DFT results

## Lu-Mg-Tl compound LuMgTl (space group F-43m)
DFT (r2SCAN) results
total magnetic moment per atom: 0.00 μB/atom

## B2P (space group R32)
DFT (PBE) results
total magnetic moment per atom: 0.00 μB/atom

## Zr2CH (space group P3m1)
DFT (PBE) results
total magnetic moment per atom: 0.11 μB/atom

## TaCoSb (space group F-43m)
DFT (PBE) results
total magnetic moment per atom: 0.00 μB/atom

## BiFeO3 (bismuth iron oxide) (space group Pcca)
hybrid DFT (HSE06) results
total magnetic moment per atom: 0.00 μB/atom
lab value: BiFeO3 (perovskite): saturation moment per atom 0.01 μB (in a saturating field, 5 K, weak ferromagnetism of canted antiferromagnet, epitaxial film, SQUID magnetometry)

## PrInN2 (praseodymium indium nitride) (space group Pna2_1)
DFT (r2SCAN) results
remark: 4f moments left out
total magnetic moment per atom: 0.00 μB/atom

## CeNH (space group F-43m)
DFT (PBEsol) results
total magnetic moment per atom: 0.00 μB/atom

## W2Se7 (tungsten selenide) (space group P3m1)
r2SCAN+rVV10 results
total magnetic moment per atom: 0.00 μB/atom

## Na-Ca-Al compound NaCaAl4 (space group F-43m)
DFT (PBE) results
total magnetic moment per atom: 0.00 μB/atom

## BaFeTeO6 (space group C2/c)
r2SCAN+U results
remark: the magnetic order is undecided
total magnetic moment per atom: 0.44 μB/atom

## Rb4YCr2F12 (rubidium yttrium chromium fluoride) (space group I4_1md)
r2SCAN+U results
total magnetic moment per atom: 0.00 μB/atom

## CsBiF6 (cesium bismuth fluoride) (space group Cmcm)
DFT (PBE) results
total magnetic moment per atom: 0.00 μB/atom

## Tl2CuMoF6 (thallium copper molybdenum fluoride) (space group Fm-3m)
hybrid DFT (HSE06) results
total magnetic moment per atom: 0.00 μB/atom

## LaSc6S8 (lanthanum scandium sulfide) (space group R-3)
DFT (PBE) results
total magnetic moment per atom: 0.06 μB/atom

## CrN (chromium nitride) (space group P6_3/mmc)
DFT (r2SCAN) results
total magnetic moment per atom: 0.00 μB/atom

## Au5S2Br (space group Cmme)
r2SCAN+rVV10 results
total magnetic moment per atom: 0.00 μB/atom

## KOs2O6H (space group Cc)
r2SCAN+rVV10 results
total magnetic moment per atom: 0.00 μB/atom

## YScH3 (yttrium scandium hydride) (space group Fd-3m)
DFT (r2SCAN) results
total magnetic moment per atom: 0.00 μB/atom

## AgTe2Br (space group C2)
r2SCAN+rVV10 results
total magnetic moment per atom: 0.00 μB/atom

## NaMoO2 (space group C2/m)
DFT (r2SCAN) results
total magnetic moment per atom: 0.00 μB/atom

## Y-Au-In compound YAu6In (space group Pmm2)
DFT (PBE) results
total magnetic moment per atom: 0.00 μB/atom

## AgBr (space group F-43m)
HSEsol results
total magnetic moment per atom: 0.00 μB/atom

## Y2Ni3Si6 (space group Cmmm)
DFT (r2SCAN) results
total magnetic moment per atom: 0.00 μB/atom

## BaLaCuO4 (barium lanthanum copper oxide) (space group I4mm)
DFT (r2SCAN) results
total magnetic moment per atom: 0.00 μB/atom

## WICl2 (space group Fdd2)
r2SCAN+U results
remark: the magnetic order is undecided
total magnetic moment per atom: 0.00 μB/atom

## Ta-Pt-Sn compound TaPtSn (space group F-43m)
DFT (PBE) results
total magnetic moment per atom: 0.18 μB/atom

## CaLu2HfO6 (space group R3)
DFT (r2SCAN) results
total magnetic moment per atom: 0.00 μB/atom

## SnRb2Br5Cl (space group I4mm)
r2SCAN+rVV10 results
total magnetic moment per atom: 0.00 μB/atom

## Cs3AgGe4 (space group Pmmn)
r2SCAN+rVV10 results
total magnetic moment per atom: 0.00 μB/atom

## V3CN (space group Cmcm)
DFT (r2SCAN) results
total magnetic moment per atom: 0.00 μB/atom

## TlWCl6 (thallium tungsten chloride) (space group Cm)
DFT (r2SCAN) results
total magnetic moment per atom: 0.00 μB/atom

## PBrCl8 (space group Cm)
r2SCAN+D4 results
total magnetic moment per atom: 0.00 μB/atom